Computed values

Ti2PtS4Se2 [No. 156]
functional: DFT (LDA)
remark: doubtful: it includes the strain energy of another functional's geometry
formation energy: -1.05 eV atom⁻¹

RbAu2PSe4 [No. 23], under an applied pressure of 1.5 GPa
functional: SOGGA
remark: without LO-TO splitting
top zone-centre optical mode: 421 cm-1

AgCuSb [F-43m]
functional: DFT (LDA)
remark: without LO-TO splitting
top zone-centre optical mode: 188 cm-1

CaSnO3 [R-3]
functional: DFT (LDA)
mean electronic dielectric constant ε_∞: 3.860
orientationally averaged refractive index in the long-wavelength limit: 1.965
refractive index difference n_e − n_o: -0.088

ordered Ba0.5Ca0.5Eu2 [No. 123]
functional: DFT (r2SCAN)
magnetic moment per atom: 5.34 Bohr magnetons per atom

Cs2ThBr5I [No. 107]
functional: PBE0
remark: without LO-TO splitting
top zone-centre optical mode: 186 cm-1

ordered KMgAs0.5Sb0.5 [No. 99]
functional: PET-MAD-S 1.6 (machine-learned potential)
average volume per atom: 29.2 Å3/atom

Ti2Bi [No. 139], +3% (100) biaxial strain
functional: DFT (r2SCAN)
near-Fermi-level density of states (DOS, window half-width ≈ 0.2 eV): 1.111 states/eV per atom
E_strained − E_unstrained: 13.77 meV/atom
mean in-plane normal stress in the tension-positive convention: 3.484 GPa

YCoIn2 [No. 63]
functional: PET-OMat-S (machine-learned potential)
Debye temperature from elastic constants: 230.1 K

RbScPH [No. 186]
functional: DFT (PBEsol)
lowest optical phonon frequency at Γ (imaginary shown as negative): 51.36 cm-1
mean electronic dielectric constant ε_∞: 5.138
orientationally averaged refractive index in the long-wavelength limit: 2.267
refractive index difference n_e − n_o: -0.414

KMg4Sb3 [R-3m], +3% biaxial strain in the (0001) plane
functional: hybrid DFT (HSE06)
strain perpendicular to the (0001) plane: -1.653 %

Na2AgTlBr2Cl4 [P1]
functional: r²SCAN+SOC
formation energy: -1.26 eV atom⁻¹